Formula, Space group, Case, Theory, Result
orthorhombic Cs₂O₂, Immm, -, r2SCAN+rVV10, largest Brillouin scattering figure of merit n⁷p²/ρv 205.2 10⁻⁹ m² s/kg; pressure coefficient of the mean refractive index 17.06 10⁻³ per GPa; maximum acousto-optical figure of merit n⁶p²/(ρv³) for longitudinal sound waves 22.9 10⁻¹⁵ s³/kg
tetragonal LiMgGa₂, I4/mmm, -, r²SCAN, volume per atom 16.9 Å³/atom
cubic Sc₅Ga₃O₁₂, Ia3̄d, -, r²SCAN, high-frequency dielectric constant 4.29; frequency of the lowest Γ-point optical mode 48 cm-1; maximum zone-center phonon frequency with LO-TO splitting 773 cm-1; mean infrared-active phonon frequency 66 cm-1
RaBrF, P4/nmm, -, r²SCAN, ρ 6.51 g/cc; energy relative to competing phases -68 meV per atom; energy of cohesion 4.59 eV atom⁻¹
CaI3(SCN), Pmn21, -, r2SCAN+rVV10, ΔEf -0.61 eV atom⁻¹
cubic AuTlPb, F4̄3m, -, GGA-PBEsol, ΔEf -0.02 eV atom⁻¹
trigonal TiSnO₃, P3̄1m, -, "r2SCAN with independent particles and HSE06's gap, at long wavelengths", Δn(ω→0) in the IPA 0.110; independent-particle refractive index in the long-wavelength limit 1.92
monoclinic Cu₂CdGa₂Te₅, C2, -, r²SCAN, ΔEf -0.37 eV atom⁻¹
hexagonal Pd₂SnPo, P6̄m2, "wavelength: 633, thickness: 10", GGA-PBE, minimum ħω_p over polarizations 5.01 eV; 633 nm reflectivity 66 %; plasmonic quality factor −ε1/ε2 at 633 nm 0.61; color coordinate L* 84; CIE a* -2; CIELAB b* 11
LiTa(BO3)2, R-3, -, HSE, high-frequency dielectric constant 3.33; frequency of the lowest Γ-point optical mode 91 cm-1; maximum zone-center phonon frequency with LO-TO splitting 1447 cm-1
orthorhombic BaCdO₂, Pnma, -, r²SCAN, net magnetic moment μ 0.00 μB per atom
tetragonal MgBeS₂, I4̄2d, -, r²SCAN, high-frequency dielectric constant 4.36; frequency of the lowest Γ-point optical mode 156 cm-1; maximum zone-center phonon frequency with LO-TO splitting 590 cm-1; mean infrared-active phonon frequency 355 cm-1